Simulation summary

| compound | system | method | remark | log10 of the rate per empty site in s⁻¹ for gas-phase reactant at 1 Torr crossing the barrier at 150 °C | log10 of the rate per empty site in s⁻¹ for gas-phase reactant at 1 Torr crossing the barrier at 250 °C | log10 of the rate per empty site in s⁻¹ for gas-phase reactant at 1 Torr crossing the barrier at 350 °C | log10 of the first-order rate constant in s⁻¹ for reaction of the adsorbed reactant at 150 °C | log10 of the first-order rate constant in s⁻¹ for reaction of the adsorbed reactant at 250 °C | log10 of the first-order rate constant in s⁻¹ for reaction of the adsorbed reactant at 350 °C |
|---|---|---|---|---|---|---|---|---|---|
| amorphous SiO2 with 1.4 free OH per nm² | ligand transfer O* + SO2Cl2 → O-SO2Cl* + Cl*, which hands Cl to a top Si atom (originally bonded to 4 O), 1.45 nm² cell | transition-state theory on HSE06-D3(BJ)//r2SCAN+rVV10 | not checked against measurements; one patch of a glass that a learned potential made; the site is in a strained three-membered ring; the surface is metastable, as it has a lower form | -20.7 | -16.6 | -13.9 | -16.5 | -11.1 | -7.3 |